First-principles data

AlNSc2 (P63/mmc, #194), point defect In_Al, 1 in every 8 substituted
functional: r2SCAN+SOC
density of states N(E) averaged over approximately EF ± 0.4 eV: 0.504 states/eV per atom

Fe4MoPt (F-43m, #216), point defect Mn_Mo, 1 in every 4 substituted
functional: r2SCAN
remark: doubtful
density of states N(E) averaged over approximately EF ± 0.4 eV: 0.712 states/eV per atom
electron spin polarization in an energy window around EF: -30.62 %
total magnetization of the cell: 41.35 Bohr magnetons
largest single-site spin moment (m_max): 4.021 Bohr magnetons

CoNi6Pt (P-6m2, #187), neutral point defect Co_Ni (site 1 of 2), 24-atom supercell
functional: PBEsol
density of states N(E) averaged over approximately EF ± 0.4 eV: 1.433 states/eV per atom
electron spin polarization in an energy window around EF: -66.62 %
total magnetization of the cell: 19.38 Bohr magnetons
largest single-site spin moment (m_max): 1.891 Bohr magnetons

Hf2S4Te2V, two-dimensional crystal
functional: HSE06
density of states N(E) averaged over approximately EF ± 0.4 eV: 0.192 states/eV per atom
electron spin polarization in an energy window around EF: 41.57 %
largest single-site spin moment (m_max): 1.776 Bohr magnetons

Ca2ZnNAs (P4/mmm)
functional: HSE06
density of states N(E) averaged over approximately EF ± 0.4 eV: 0.054 states/eV per atom

Cd2Ge4Mn3Re3 (Cmmm, #65)
functional: r2SCAN+rVV10
density of states N(E) averaged over approximately EF ± 0.4 eV: 0.526 states/eV per atom
electron spin polarization in an energy window around EF: -38.94 %
largest single-site spin moment (m_max): 3.576 Bohr magnetons

RhTa4V3 (P4/mmm, #123), point defect W_Ta, 1 in every 16 substituted
functional: r2SCAN
density of states N(E) averaged over approximately EF ± 0.4 eV: 1.024 states/eV per atom

HfN4NbTi2 (P4mm, #99)
functional: v2-sregTM
density of states N(E) averaged over approximately EF ± 0.4 eV: 0.402 states/eV per atom

Co7Mo5W (R3m, #160)
functional: PBEsol
density of states N(E) averaged over approximately EF ± 0.4 eV: 1.158 states/eV per atom
electron spin polarization in an energy window around EF: -4.49 %
largest single-site spin moment (m_max): 0.917 Bohr magnetons

GePtZr (P63mc, #186)
functional: PBEsol
density of states N(E) averaged over approximately EF ± 0.4 eV: 0.261 states/eV per atom

MoSiV2 (P42/mmc, #131)
functional: r2SCAN+SOC
density of states N(E) averaged over approximately EF ± 0.4 eV: 0.743 states/eV per atom

Ga2In2IrSr (Pmma, #51), neutral point defect Ir_i, 24-atom supercell
functional: HSE06
density of states N(E) averaged over approximately EF ± 0.4 eV: 0.136 states/eV per atom

TiMn2Al (Fm-3m)
functional: LDA
density of states N(E) averaged over approximately EF ± 0.4 eV: 0.843 states/eV per atom
electron spin polarization in an energy window around EF: -63.21 %
largest single-site spin moment (m_max): 1.603 Bohr magnetons
magneto-crystalline anisotropy energy per atom (positive values indicate an easy axis): 0.000 meV per atom
K_MCA (> 0 for an easy axis): 0.000 MJ/m³
orbital magnetic moment of the most magnetic element: 0.044 Bohr magnetons

BaIr4Si4 (I4/m), Sb substituting for Si, 1 in 12
functional: HSE06
density of states N(E) averaged over approximately EF ± 0.4 eV: 0.237 states/eV per atom

inverse perovskite InNSc3, point defect Pd_In, x_Pd = 25%
functional: HSE12s
density of states N(E) averaged over approximately EF ± 0.4 eV: 0.314 states/eV per atom

Ba3Sr2Al5Sn (P-6m2), Si substituting for Al (4-fold site), 1 in 20
functional: HSE06
density of states N(E) averaged over approximately EF ± 0.4 eV: 0.295 states/eV per atom